With SG4, we obtain for PdSn (P63/mmc) (same cell size and shape as AuSn) (remark: without LO-TO splitting) a top zone-centre optical mode of 192 1/cm.

Calculations on ZrIn3 (I4/mmm) with HSEsol (remark: without LO-TO splitting) yield a top zone-centre optical mode of 193 1/cm.